Cu2InBS4 (space group I-42m) by DFT (r2SCAN) -> shear modulus 40 GPa, Young's modulus 106 GPa
Zn2SiO4 (space group I-42d) by r²SCAN+rVV10 -> shear modulus 44 GPa, Young's modulus 122 GPa
La3AgSiS7 (space group P63) by DFT (r2SCAN) -> shear modulus 34 GPa, Young's modulus 87 GPa
Ag4SbSe5 (space group I4/m) by DFT (r2SCAN) -> shear modulus 24 GPa, Young's modulus 64 GPa
spinel Cu2GeO4 by DFT (r2SCAN) -> shear modulus 55 GPa, Young's modulus 142 GPa
BaZr4S8 (space group R-3m) by DFT (r2SCAN) -> shear modulus 26 GPa, Young's modulus 64 GPa
CdCrIO6 (space group P312) by r²SCAN+U -> shear modulus 56 GPa, Young's modulus 147 GPa
In3CrO6 (space group Ia-3) by DFT (r2SCAN) -> shear modulus 74 GPa, Young's modulus 194 GPa
MgAg2In3 (space group P-4m2) by DFT (r2SCAN) -> shear modulus 19 GPa, Young's modulus 50 GPa
Mn5(AsO4)3Cl (space group P63/m) by r²SCAN+U -> shear modulus 38 GPa, Young's modulus 102 GPa
Cu2ZnGeTe2Se2 (space group C2) by r²SCAN+rVV10 -> shear modulus 28 GPa, Young's modulus 73 GPa
columbite NiNb2O6 by r²SCAN+U -> shear modulus 76 GPa, Young's modulus 199 GPa
LaSnBi (space group Cmcm) by DFT (PBEsol) -> shear modulus 34 GPa, Young's modulus 86 GPa
La2CdGe3 (space group Pnma) by DFT (PBEsol) -> shear modulus 40 GPa, Young's modulus 101 GPa
Ra3Cr2S6 (space group R-3c) by DFT (r2SCAN) -> shear modulus 31 GPa, Young's modulus 78 GPa
orthorhombic ZnSnN2 (space group Pna21) by r²SCAN+rVV10 -> shear modulus 69 GPa, Young's modulus 181 GPa